Simulation summary

formula; symmetry; system; method; result
CaCoSb₂ (calcium cobalt antimonide); #129; (101) face, 7.8-Å-thick slab; r²SCAN; work function 4.49 eV
Sc-Zr-Co compound ScZr₂Co; -; thin film exposing the (100) face, ≈9-Å-thick layer with the outermost Co substituted by Ir, indices in the ordered crystal's lattice basis; HSE; "density of states within about 0.2 eV of the Fermi level 0.625 states/eV per atom; spin polarisation near the Fermi level 0.48 %; largest spin moment on one atom 1.111 μB"
Mg₂CdHgSe₄ (magnesium cadmium mercury selenide); #8; -; GGA-PBEsol; "hole mass (harmonic mean over directions) 0.196 m_e; energy of mixing from Cd3HgSe4 and Mg3HgSe4 in the R3m structure 1.272 meV/atom"
Ba-Sr-In compound BaSr₂In₃; -; thin film exposing the (101) face, ~8 Å slab cut parallel to {310} of the cubic parent structure, with Ga occupying the outermost In sites; HSE12s; calculated band gap 0.00 eV